First-principles data

When an isolated pair of neutral Sc and Rb atoms (lowest electronic state found, head-on collision, by centre-of-mass energy) is calculated with scalar-relativistic PBE0 (remark: not checked against measurements), the closest-approach distance at 1 eV is 2.414 Å, the closest-approach distance at 3 eV is 2.078 Å, the closest-approach distance at 10 eV is 1.726 Å, the closest-approach distance at 30 eV is 1.413 Å, the closest-approach distance at 100 eV is 1.081 Å and the closest-approach distance at 300 eV is 0.814 Å.
When an isolated Na⁰–Al⁰ atom pair (lowest electronic state found, head-on collision, by centre-of-mass energy) is calculated with scalar-relativistic MP2 (remark: not checked against measurements), the closest-approach distance at 1 eV is 2.115 Å, the closest-approach distance at 3 eV is 1.813 Å, the closest-approach distance at 10 eV is 1.372 Å, the closest-approach distance at 30 eV is 1.048 Å, the closest-approach distance at 100 eV is 0.787 Å and the closest-approach distance at 300 eV is 0.569 Å.
We ran scalar-relativistic CCSD(T) on an isolated Li⁰–Cs⁰ atom pair (lowest electronic state found, head-on collision, by centre-of-mass energy) (remark: not checked against measurements; less sure, as one determinant describes the pair poorly) and found that its closest-approach distance at 1 eV is 2.253 Å and its closest-approach distance at 3 eV is 1.876 Å.
We ran scalar-relativistic ωB97M-V on an isolated H⁰–O⁰ atom pair (lowest electronic state found, head-on collision, by centre-of-mass energy) (remark: not checked against measurements) and found that its closest-approach distance at 1 eV is 0.655 Å, its closest-approach distance at 3 eV is 0.622 Å, its closest-approach distance at 10 eV is 0.545 Å, its closest-approach distance at 30 eV is 0.4367 Å, its closest-approach distance at 100 eV is 0.2953 Å and its closest-approach distance at 300 eV is 0.172 Å.
We ran scalar-relativistic LDA on an isolated Zn⁰–Re⁰ atom pair (lowest electronic state found, head-on collision, by centre-of-mass energy) (remark: not checked against measurements; lacks spin-orbit coupling, which matters here) and found that its closest-approach distance at 1 eV is 2.042 Å, its closest-approach distance at 3 eV is 1.854 Å, its closest-approach distance at 10 eV is 1.609 Å, its closest-approach distance at 30 eV is 1.368 Å and its closest-approach distance at 100 eV is 1.100 Å.
When an isolated H⁰–Ti⁰ atom pair (lowest electronic state found, head-on collision, by centre-of-mass energy) is calculated with scalar-relativistic ωB97M-V (remark: not checked against measurements), the closest-approach distance at 1 eV is 1.169 Å, the closest-approach distance at 3 eV is 1.065 Å, the closest-approach distance at 10 eV is 0.863 Å, the closest-approach distance at 30 eV is 0.646 Å, the closest-approach distance at 100 eV is 0.438 Å and the closest-approach distance at 300 eV is 0.2785 Å.
We ran scalar-relativistic ωB97M-V on an isolated pair of neutral Cl and Os atoms (lowest electronic state found, head-on collision, by centre-of-mass energy) (remark: not checked against measurements; lacks spin-orbit coupling, which matters here) and found that its closest-approach distance at 1 eV is 1.702 Å, its closest-approach distance at 3 eV is 1.641 Å, its closest-approach distance at 10 eV is 1.502 Å, its closest-approach distance at 30 eV is 1.306 Å and its closest-approach distance at 100 eV is 1.057 Å.
We ran scalar-relativistic CCSD(T) on an isolated Hf⁰–Au⁰ atom pair (lowest electronic state found, head-on collision, by centre-of-mass energy) (remark: not checked against measurements; lacks spin-orbit coupling, which matters here; less sure, as one determinant describes the pair poorly) and found that its closest-approach distance at 30 eV is 1.492 Å.
When an isolated pair of neutral Si and Mn atoms (lowest electronic state found, head-on collision, by centre-of-mass energy) is calculated with scalar-relativistic ωB97M-V (remark: not checked against measurements), the closest-approach distance at 1000 eV is 0.4464 Å and the closest-approach distance at 3000 eV is 0.2945 Å.
We ran scalar-relativistic LDA on an isolated B⁰–Sc⁰ atom pair (lowest electronic state found, head-on collision, by centre-of-mass energy) (remark: not checked against measurements) and found that its closest-approach distance at 1 eV is 1.378 Å, its closest-approach distance at 3 eV is 1.280 Å, its closest-approach distance at 10 eV is 1.096 Å, its closest-approach distance at 30 eV is 0.911 Å, its closest-approach distance at 100 eV is 0.701 Å and its closest-approach distance at 300 eV is 0.4913 Å.
When an isolated pair of neutral As and In atoms (lowest electronic state found, head-on collision, by centre-of-mass energy) is calculated with scalar-relativistic ωB97M-V (remark: not checked against measurements), the closest-approach distance at 1 eV is 1.982 Å, the closest-approach distance at 3 eV is 1.849 Å, the closest-approach distance at 10 eV is 1.632 Å, the closest-approach distance at 30 eV is 1.393 Å, the closest-approach distance at 100 eV is 1.124 Å and the closest-approach distance at 300 eV is 0.895 Å.
When an isolated Mg⁰–Al⁰ atom pair (lowest electronic state found, head-on collision, by centre-of-mass energy) is calculated with scalar-relativistic MP2 (remark: not checked against measurements), the closest-approach distance at 1000 eV is 0.3557 Å and the closest-approach distance at 3000 eV is 0.2187 Å.